Computed values

r2SCAN+rVV10 gives Hg2AsBr (Pmma) an effective hole mass for density of states calculations of 1.0 m0, a N$_{V}$ (300 K) of 2.6e+19 per cm³ and an E(VB) − E(VB−1) of 0.06 eV.